Calculated properties

1. ordered Ta0.75Nb0.25Mo (P4/mmm): DFT-r2SCAN V/N 16.6 Å³/atom
2. YCuS2 (P-42_1m): DFT-HSE06 calculated E_g 2.31 eV
3. Cs2KRuF6 (Fm-3m): DFT-HSE06 calculated smallest direct gap 2.66 eV
4. Li4CrNbO6 (C2): r2SCAN+U m_e* along b 1.4 m0, effective electron mass at 17° to the a* axis 2.9 m0, effective electron mass at 17° to the c direction 6.5 m0
5. ordered SrZn2Ge1.5Si0.5 (P-4m2): DFT-r2SCAN (remark: metallic, and in good metals electrons carry most of the heat) Pugh's ductility index (B/G) 1.81, speed of sound (longitudinal) 4.52 km/s, transverse elastic wave velocity v_t 2.55 km/s, v_m 2.83 km/s, Debye characteristic temperature 311 K, minimum lattice contribution to the thermal conductivity 0.73 W m-1 K-1
6. Ba2Mg12In5 (R-3m): DFT-r2SCAN width of the hyperbolic region 0.00 eV, mean imaginary dielectric constant ε₂ due to interband transitions at wavelengths of 800 to 2500 nm 69
7. Ni2PdTe3 (P2_1/m): r2SCAN+rVV10 nearest-neighbour Ni–Te distance 2.46 Å, nearest-neighbour Ni–Pd distance 2.70 Å
8. BaP3 (C2/m): DFT-HSE06 calculated E_g 1.17 eV
9. CaLa2RhO6 (P2_1/c): DFT-r2SCAN elastic constant C46 7.3 GPa
10. Ca2Zn7F18 (P-1): r2SCAN shifted to the HSE06 gap RI at 589 nm (26° from the c axis) 1.50, refractive index at 589 nm in a direction 41° from the b axis 1.50, refractive index n at 18° from [100] (λ = 589 nm) 1.51
11. NiPtGa6 (C2/m): DFT-r2SCAN reflectance (λ = 450 nm) 63 %, reflectance (λ = 550 nm) 66 %, reflectance (λ = 633 nm) 68 %, reflectance (λ = 650 nm) 69 %
12. Fr3Rb2AuSb2 (R-3m): r2SCAN+rVV10 shifted to the HSE06 gap calculated blueshift of the absorption onset from the bandgap 0.51 eV, direct absorption onset at α = 10 μm⁻¹ 2.02 eV, 589 nm absorption coefficient due to k-conserving transitions 11 per μm, ideal solar cell efficiency for a 0.5 μm thick absorber with direct absorption only 18.0 %
13. RbTlMo2O8 (P-3m1): DFT-HSE06 calculated E_g 4.72 eV
14. YAg2In (P6_3/mmc): DFT-r2SCAN ΔH_f -0.37 eV/atom
15. Mg2AlSi (P2_1/m): DFT-r2SCAN Al-3p N(E_F) per eV per Al atom 0.32, Si-3p N(E_F) per eV per Si atom 0.21
16. DyBi2O4Br (P4/mmm): DFT-r2SCAN (remark: 4f levels left out) hydrostatic pressure coefficient of the energy gap -37.1 meV/GPa, calculated hydrostatic deformation potential of the gap (dE_g/dlnV) 2.49 eV, calculated change in the smallest direct energy gap per unit volumetric strain 1.74 eV, bulk modulus B 67.0 GPa